DFT results

Within HISS, Ga substituting for B in Ta2CrB2 (P4/mbm) (1 in 12) is found to have a density of electronic states g(E) within roughly 0.4 eV on either side of the Fermi level of 0.161 states/eV per atom.